{"formula": "Ga5AlSb6", "sg": "#6", "xc": "PBEsol", "mean distance from the Sb site to its 4 nearest neighbours [Å]": 2.652}
{"formula": "GaAl5Sb6", "sg": "#6", "xc": "PBEsol", "mean distance from the Sb site to its 4 nearest neighbours [Å]": 2.668}